Calculated properties

Compound & System & Functional & Remark & Result \\
\hline
amorphous HfO2 with 6.7 OH per nm² & reaction O-H* + Hf(MeCp)2Me2 → O-Hf(MeCp)2Me* + CH4 (Hf(MeCp)2Me2 = dimethylbis(methylcyclopentadienyl)hafnium) at a full inhibitor layer of acetic acid (bound by AcOH + OH* → C2H3O2* + H2O; 6.7 per nm²), less one molecule per cell,, 1.19 nm² cell & r2SCAN+rVV10 & a surface atom is drawn up, over an unknown barrier; an unconfirmed saddle; one patch of a glass that a learned potential made & transition-state H–C distance (reacting atoms) 1.43 Å; transition-state Hf–O distance (reacting atoms) 2.28 Å; transition-state O–H distance (reacting atoms) 1.17 Å; transition-state Hf–C distance (reacting atoms) 2.56 Å \\
non-crystalline Si3N4 with 4.3 surface NH2 and 4.3 surface NH per square nanometer & reaction N-H* + Ru(EtCp)(dmpd) → N-Ru(dmpd)* + EtCpH (Ru(EtCp)(dmpd) = (2,4-dimethylpentadienyl)(ethylcyclopentadienyl)ruthenium) at a full inhibitor layer of acetylacetone (enol) (bound by Hacac + NH2* → C5H7O2* + NH3; 3.4 per nm²), less one molecule per cell,, supercell area of 1.16 nm² & r2SCAN+rVV10 & a spectator ligand has slipped on or left its metal; one patch of a glass that a learned potential made; the slab has a lower form & transition-state H–C distance (reacting atoms) 1.46 Å; transition-state Ru–N distance (reacting atoms) 2.16 Å; transition-state N–H distance (reacting atoms) 2.65 Å; shortest reacting Ru–C bond distance in the transition-state structure, of 5 2.12 Å; longest reacting Ru–C bond distance in the transition-state structure, of 5 2.19 Å \\
a-SiO2 slab with 4.1 surface OH per nm² & reaction O-H* + Mo(C6H6)2 → O-Mo(C6H6)(C6H6·H)* at a full inhibitor layer of (dimethylamino)trimethylsilane (bound by SiMe3(NMe2) + H* → SiC3H9* + C2H7N; 2.8 per nm²), less one molecule per cell,, supercell area of 1.45 nm² & r2SCAN+rVV10 & one patch of a glass that a learned potential made; the slab has a lower form & transition-state H–C distance (reacting atoms) 1.44 Å; transition-state Mo–O distance (reacting atoms) 2.22 Å; transition-state O–H distance (reacting atoms) 1.27 Å; transition-state Mo–C distance (reacting atoms) 2.34 Å \\
a-Al2O3 slab with 7.2 surface OH per nm² & reaction O-H* + AlMe3 → O-AlMe2* + CH4 (AlMe3 = trimethylaluminium) at a full inhibitor layer of aniline (bound by aniline + OH* → C6H6N* + H2O; 4.5 per nm²), less one molecule per cell,, supercell area of 1.11 nm² & r2SCAN+rVV10 & one patch of a glass that a learned potential made; the slab has a lower form & transition-state H–C distance (reacting atoms) 1.26 Å; transition-state Al–O distance (reacting atoms) 3.06 Å; transition-state O–H distance (reacting atoms) 1.41 Å; transition-state Al–C distance (reacting atoms) 2.12 Å \\